Computed values

- amorphous gallium-zinc oxide (1:1 Ga:Zn), Zn atom (bonded to 4 O; 3.89 Å from the defect) at interstitial H (charge +1; as a hydroxyl; nearest metals Ga at 2.4 Å, Zn at 2.7 Å, Ga at 2.8 Å, Zn at 2.8 Å and Ga at 3.4 Å): HSE06 on r²SCAN geometries (remark: such values missed their lab check; a learned potential made the glass; the sign means little, as η is near 1) ⁶⁷Zn quadrupolar coupling constant C_Q -23.9 MHz